DFT results

[LC-ωPBE] tetragonal AgGaS2, Sc replacing Ag, 1 in 16 (remark: doubtful: a hybrid seldom loses a moment, so this one has probably kept a false state from its start): net μ_spin per cell = 0.000 μ_B, largest local magnetic moment (spin contribution) = 0.741 μ_B
[r²SCAN+rVV10] NaCrSe2 [P-3m1, #164], neutral vacant Na site, 36-atom cell (remark: doubtful: the moment doesn't fit the electron count, so bands are partly filled on this k-mesh): net μ_spin per cell = 26.14 μ_B, largest local magnetic moment (spin contribution) = 3.072 μ_B
[DFT-PBEsol] Al3GaN4 [P3m1, #156], neutral vacant N site (site 4 of 4), 32-atom cell (remark: doubtful): net μ_spin per cell = 0.184 μ_B, largest local magnetic moment (spin contribution) = 0.011 μ_B
[r²SCAN+rVV10] FeTi2O5 [Cmcm], N substituting for O (next to 1 Fe and 3 Ti), 1 in 30: net μ_spin per cell = 25 μ_B, largest local magnetic moment (spin contribution) = 3.676 μ_B
[DFT-PBEsol] L10 CoPt, Pb replacing Co, 1 in 16 (remark: doubtful): net μ_spin per cell = 33.44 μ_B
[DFT-PBEsol] Ga4Al4NP7 [P1, #1], Pb replacing Ga (site 3 of 4), 1 in 8 (remark: doubtful: it relaxed to a cell whose proportions differ from the given one's by over 8%): net μ_spin per cell = 0.556 μ_B, largest local magnetic moment (spin contribution) = 0.104 μ_B
[DFT-HSE06] tau-MnAl [P4/mmm], Lu substituting for Mn, 1 in 16 (remark: doubtful): net μ_spin per cell = 51.58 μ_B
[r²SCAN+rVV10] alpha-NiMoO4 [C2/m, #12], Nb replacing Mo (site 1 of 2), 1 in 4: net μ_spin per cell = 7 μ_B, largest local magnetic moment (spin contribution) = 1.636 μ_B